Computed values

Within TASK, an O vacancy near the interface of amorphous Al2O3 on amorphous SiO2 (0.6 Å into the amorphous Al2O3 from interface 1, at a site bonded to 1 Al + 1 Si) (remark: one site in one model; shallow levels aren't counted; a lower structure may be missing) is found to have a thermodynamically stable charge state with E_F at the valence band maximum of amorphous Al2O3 of 2 e and a charge state of lowest formation energy at the conduction band minimum of amorphous Al2O3 of 0.00 e.